Calculated properties

With r²SCAN+rVV10, we obtain for ZnInAsSe (R3m) a me* (∥ ab) of 0.071 m_0 and an effective electron mass in the c direction of 0.089 m_0.
Calculations on MnW2Se2S4 (Pc) with r²SCAN+rVV10 yield an elastic modulus c44 of 73.9 GPa, an elastic modulus c55 of 14.2 GPa, an elastic modulus c66 of 13.0 GPa, an elastic modulus c15 of 0.7 GPa, an elastic modulus c25 of -2.4 GPa and an elastic modulus c35 of -16.9 GPa.
Calculations on Hf2TaInC2 (P63/mmc) with r2SCAN yield an average Bader volume per Hf atom of 13.8 Å^3, an average Bader volume per Ta atom of 11.6 Å^3, an average Bader volume per In atom of 26.9 Å^3 and an average Bader volume per C atom of 12.8 Å^3.
With r2SCAN, we obtain for Sc6Mg2O (Fm-3m) an elastic modulus c11 of 100 GPa, an elastic modulus c12 of 47.9 GPa and an elastic modulus c44 of 61.8 GPa.
Calculations on KVCl2F (P4/mmm) with r²SCAN+U yield a calculated smallest direct gap of 2.67 eV.
With r2SCAN, we obtain for SrMgIn6 (Amm2) a Vzz at the Sr nucleus of 1.51 ×10²¹ V/m², an asymmetry parameter of the electric field gradient at Sr of 0.97, a Sr quadrupolar coupling magnitude of 11.1 MHz, a maximum strontium nuclear quadrupole resonance (NQR) frequency of 1.70 MHz, a Vzz at the Mg nucleus of -0.96 ×10²¹ V/m² and an asymmetry parameter of the electric field gradient at Mg of 0.75.
Calculations on YHf2Cu4Si4 (Immm) with r2SCAN yield a closest Si–Si contact distance of 2.37 Å, a nearest-neighbour Cu–Si distance of 2.39 Å, a nearest-neighbour Hf–Si distance of 2.81 Å and a nearest-neighbour Y–Si distance of 2.85 Å.
Calculations on Y4GaPTe2 (P2/m) with r²SCAN+rVV10 yield an electronic DOS at the Fermi energy of 0.23 per eV per atom.
Calculations on Mg8PdAg2 (C2/m) with r2SCAN yield an interband ε2 at 0.5 eV of 119, an interband ε2 at 0.75 eV of 47, an interband ε2 at 1 eV of 24, an interband ε2 at 1.25 eV of 17, an interband ε2 at 1.5 eV of 17 and an interband ε2 at 2 eV of 19.
Calculations on Y5Ru4Sn (P4/mmm) with r2SCAN yield a lightness (L*) of 74, an a* of 5, a CIE 1976 b* coordinate of 4 and a CIELAB chroma of 7.
With r2SCAN, we obtain for LaMg7Ni5 (Imm2) a bare Drude plasma energy of 2.99 eV, a smallest principal value of unscreened ħω_p of 2.19 eV, a lowest bulk plasmon energy of 11.89 eV, a localised surface plasmon Q factor (−ε1/ε2) for 633 nm light of 0.40, an opaque-surface solar absorptance α_sol of 35 % and a visible transmittance T_vis at a film thickness of 10 nm of 28 %.
With r2SCAN, we obtain for Ba2IrGa7 (P-4m2) a Ba 5d contribution to N(EF) in states per eV per Ba atom of 0.35, an Ir 5d contribution to N(EF) in states per eV per Ir atom of 0.70, a Ga 4s contribution to N(EF) in states per eV per Ga atom of 0.063 and a Ga 4p contribution to N(EF) in states per eV per Ga atom of 0.24.
With r²SCAN+rVV10, we obtain for KTlS (P21/m) a VB1–VB2 splitting of 1.05 eV.
With r²SCAN shifted to the HSE06 gap, we obtain for ScPuO4 (R-3m) a lowest photon energy with direct absorption coefficient α_dir ≥ 1 μm⁻¹ of 3.17 eV, a calculated absorption onset relative to the band gap of 0.57 eV, a lowest photon energy with direct absorption coefficient α_dir ≥ 10 μm⁻¹ of 3.39 eV, a direct optical absorption coefficient α at λ = 589 nm of 0.00 per μm and an ideal solar conversion efficiency of a 0.5 micron thick PV cell without phonon-assisted absorption of 2.6 %.
Calculations on NbON (C2/m) with r²SCAN shifted to the HSE06 gap yield an index of refraction at 589 nm for light polarized 32° from the c-axis of 2.66, a n(589 nm) at 16° from the a axis of 2.78 and a RI at 589 nm (along b) of 3.35.
With r2SCAN, we obtain for Ti2WRu (P4/mmm) a nearest-neighbour Ti–Ru distance of 2.67 Å and a nearest-neighbour Ti–W distance of 2.73 Å.